Simulation summary

cubic copper(II) selenide (CuSe) (space group F-43m), (110) facet, 5.7 Å film / PBE+D4 / WF: 5.7 eV
wolframite-type zinc tungstate (001), 12.3 Å film / WC / E_vac − E_CBM: 5.0 eV
rhombohedral tungsten disulfide / HSE06@PBE / computed lowest direct bandgap: 2.404 eV; vs experiment: smallest direct gap 2.06 eV (3R, 77 K, A exciton transition energy, exciton binding not added)
tetragonal lithium calcium silicate (Li2CaSiO4) (space group I-42m), (100) facet, 10.0 Å film / BLYP+D3(BJ) (remark: doubtful: it includes the strain energy of another functional's geometry) / surface energy σ: 1.8 J/m²
orthorhombic NiGe (space group Pnma), (100) surface, 8.1 Å film / DFT (PBE) / WF: 4.6 eV
monoclinic W2MoSiGe5 (001) (space group C2), 6.7 Å film / DFT (PBEsol) / surface energy σ: 1.6 J/m²
triclinic Hf2TiS6 (space group P-1) / hybrid DFT (HSE06) / computed bandgap energy: 1.3 eV
tetragonal Ag2NiSn (100) (space group P4/nmm), 6.3 Å film / DFT (PBEsol) / density of states N(E) averaged over approximately E_F ± 0.2 eV: 0.612 states/eV per atom
monoclinic InAl4P3As2 (010) (space group Cm), 4.0 Å film / hybrid DFT (HSE06) / computed lowest direct bandgap: 2.912 eV
InAlAsSb (space group R3m), (11-20) surface, 4.3 Å film / DFT (PBEsol) / E_vac − E_CBM: 3.7 eV
rhombohedral Al5P3As2 (11-20) (space group R3m), 4.0 Å film / HSE03 / computed bandgap energy: 2.7 eV
RbK2TaO8 (space group I-4) / DFT (LDA) / computed bandgap energy: 3.0 eV
C49 zirconium disilicide (001), 9.1 Å film / DFT (r2SCAN) / density of states N(E) averaged over approximately E_F ± 0.2 eV: 0.361 states/eV per atom
AlTaO4 (space group P2/c), (001) surface, 7.4 Å film / DFT (PBE) / valence band maximum below the vacuum level: 6.6 eV
PbSiC2 (space group P3m1), neutral Si vacancy (site 2 of 3), 36-atom cell, from the pure elements / DFT (PBE) (remark: doubtful: it includes the strain energy of another functional's geometry) / formation enthalpy: 5.8 eV
trigonal MgCdSSe (space group P3m1), copper replacing magnesium, 1 in 9 / DFT (PBEsol) / unit-cell edge length a: 4.147 Å / unit-cell parameter c: 6.745 Å / average nearest-neighbor distance at the 4-coordinate dopant site: 2.376 Å / ΔV/V (per-atom volumes): -1.243 %